DFT results

| Crystal | Space group | Method | Result |
|---|---|---|---|
| KIr(HF2)F4 | P1 | r2SCAN shifted to the HSE06 gap | refractive index at 589 nm (at 51° from c) 1.49; refractive index at 589 nm (at 22° from a) 1.60; refractive index at 589 nm (at 40° from c) 1.61 |
| potassium cobalt scandium fluoride KCo2ScF8 | C2/m | r2SCAN+U shifted to the HSE06 gap | refractive index at 589 nm (at 10° from a) 1.47; refractive index at 589 nm (along b) 1.48; refractive index at 589 nm (nearly perpendicular to the ab plane) 1.49 |
| SrPb2NpO8 | Cmmm | r2SCAN shifted to the HSE06 gap | refractive index at 589 nm (along a) 2.20; refractive index at 589 nm (along b) 2.30; refractive index at 589 nm (along c) 2.40 |
| magnesium niobium nitride Mg2NbN3 | Cmc2_1 | r2SCAN shifted to the HSE06 gap | refractive index at 589 nm (along a) 2.44; refractive index at 589 nm (along b) 2.33; refractive index at 589 nm (along c) 2.37 |
| FeV6Sb3O24 | R3 | r2SCAN+U shifted to the HSE06 gap | refractive index at 589 nm (across c) 2.01; refractive index at 589 nm (along c) 2.00 |
| Na5Tb4Si4O16F | I-4 | r2SCAN shifted to the HSE06 gap | refractive index at 589 nm (across c) 1.72; refractive index at 589 nm (along c) 1.71 |
| cesium lanthanum telluride CsLaTe2 | P6_3/mmc | r2SCAN+rVV10 shifted to the HSE06 gap | refractive index at 589 nm (across c) 2.72; refractive index at 589 nm (along c) 2.55 |
| Sr5Bi2OS | P4/mmm | r2SCAN+rVV10 shifted to the HSE06 gap | refractive index at 589 nm (across c) 3.22; refractive index at 589 nm (along c) 3.39 |